With r2SCAN meta-GGA, we obtain for an O atom (bonded to 2 In, 1 Ga and 1 Zn; 3.03 Å from the defect) at interstitial H (charge -1; as a hydroxyl; nearest metals Ga at 2.2 Å, Zn at 2.3 Å, Ga at 2.7 Å, Ga at 2.7 Å and In at 3.0 Å) in InGaZnO4 in the amorphous phase (remark: such values missed their lab check; a learned potential made the glass; metals trap two of the electrons, and in HSE06 such forms are almost never as stable as charge +1) a quadrupole coupling C_Q of ¹⁷O of 1.80 MHz and a field-gradient asymmetry η of 0.71.